## trigonal NiTi [P-3, no. 147], biaxially strained by -1% in the (0001) plane
HSE results
density of states within about 0.4 eV of the Fermi level: 0.678 states/eV per atom

## tetragonal Zr₇Mo [P4/mmm, no. 123]
AM05 results
density of states within about 0.2 eV of the Fermi level: 1.536 states/eV per atom

## monoclinic Sr₂LuInTe₄ [P2/m, no. 10]
HSE results
calculated smallest direct gap: 1.021 eV

## cubic Pd₇Ge [Fm-3m, no. 225]
AM05 results
volume: 14.4 Å³/atom

## cubic Cr₆InSi [Pm-3, no. 200]
LDA results
remark: doubtful: it includes the strain energy of another functional's geometry
formation energy: 0.01 eV/atom

## Pd2S [P63/mmc]
optB88-vdW results
density of states within about 0.2 eV of the Fermi level: 0.594 states/eV per atom

## tetragonal MgCoNi₂B [P4/mmm, no. 123]
GGA-PBEsol results
remark: doubtful: the average over energy may be far from the value at the Fermi level itself, and can even change the other way
density of states within about 0.2 eV of the Fermi level: 0.403 states/eV per atom

## FeCo2Rh [I-4m2]
PET-OMat-S (machine-learned potential) results
volume: 12.1 Å³/atom

## tetragonal Pb₂HgSTe₂ [I4/mmm, no. 139]
r²SCAN results
volume: 32.4 Å³/atom

## cubic Te [Pm-3m, no. 221], at p = 3 GPa
HSE results
density of states within about 0.2 eV of the Fermi level: 0.443 states/eV per atom
mean Fermi velocity: 19.19 10⁵ m/s

## orthorhombic VO₂ [Cmcm, no. 63], biaxially strained by +0.75% in the (001) plane
GGA-PBEsol results
net magnetic moment: 0.33 μB/atom

## orthorhombic In₂B₂As₃Sb [Fmm2, no. 42]
HSE results
density of states within about 0.2 eV of the Fermi level: 0.010 states/eV per atom